Computed values

According to DFT (PBEsol), orthorhombic Al6Ag6WMoTi2 in Fmmm, no. 69 has an electronic density of states near the Fermi level (within about 0.4 eV) of 0.702 states/eV per atom, an arithmetic mean of the Voigt and Reuss shear moduli of 34.37 GPa, a Young's modulus (Voigt–Reuss–Hill average) of 94.79 GPa, a largest normal-mode wavenumber at the simulation cell's Brillouin-zone center of 304.2 cm^-1, an alloy formation enthalpy from the Pmmm parent compounds TiMoAg3Al3 and TiWAg3Al3 of -0.470 meV per atom and a Poisson's ratio (Voigt–Reuss–Hill average) of 0.379.
At the DFT (PBEsol) level, a neutral Ga-on-Mn antisite defect (Ga_Mn) in tetragonal GaMnCu2Se4 in I-42m, no. 121 (supercell of 32 atoms) shows an electronic density of states near the Fermi level (within about 0.4 eV) of 0.317 states/eV per atom, a spin polarization near the Fermi level of 59.22 %, a total spin moment m_s of the cell of 12 μ_B and a largest on-site spin moment of 3.837 μ_B.